ordered Ge₀.₅Si₀.₅ in P6̄m2, no. 187, (101̄2) surface; r²SCAN+rVV10 (remark: may be polar); surface energy σ 1.44 J/m²
Sc₂Nb₂F₁₃ in P1̄, no. 2, (001) surface; r2SCAN meta-GGA; surface energy σ 0.47 J/m²
GeSi7 in P63mc, (21-30) surface; r2SCAN meta-GGA; surface energy σ 1.36 J/m²
ordered Ga₀.₅Al₀.₅N in P4̄m2, no. 115, (101) surface; r2SCAN meta-GGA (remark: may be polar); surface energy σ 2.60 J/m²
Hf₈CuAu₃ in P4/mmm, no. 123, (001) surface; r2SCAN meta-GGA; surface energy σ 1.59 J/m²
TlAgMg₂₄Cd₆O₃₂ in Cm, no. 8, (110) surface; r2SCAN meta-GGA (remark: may be polar); surface energy σ 1.33 J/m²
Sr₃GeN₃ in R3̄, no. 148, (0001) surface; r2SCAN meta-GGA; surface energy σ 0.70 J/m²
In₂Al₂C in R3̄m, no. 166, (0001) surface; r2SCAN meta-GGA; surface energy σ 0.46 J/m²
Ga₂SiO₄ in Pna2₁, no. 33, (110) surface; r2SCAN meta-GGA; surface energy σ 0.59 J/m²
ScWB₃ in Cmcm, no. 63, (101) surface; r2SCAN meta-GGA; surface energy σ 2.76 J/m²
strontium zirconium selenide in Pnma, no. 62, (100) surface; r2SCAN meta-GGA; surface energy σ 0.51 J/m²
Au₅Zn in C2/m, no. 12, (101̄) surface; r2SCAN meta-GGA (remark: perhaps lowered by a distortion); surface energy σ 0.90 J/m²
VTc₂Ga in Fm3̄m, no. 225, (110) surface; r²SCAN+rVV10; surface energy σ 2.73 J/m²
Ta₃Mo₈N₁₈ in Amm2, no. 38, (102) surface; r2SCAN meta-GGA; surface energy σ 2.42 J/m²
RhTa₇Nb₇ReO₄₀ in Cm, no. 8, (110) surface; r2SCAN meta-GGA (remark: may be polar); surface energy σ 0.78 J/m²
LuTi₈O₆ in P2/m, no. 10, (102) surface; r2SCAN meta-GGA; surface energy σ 1.56 J/m²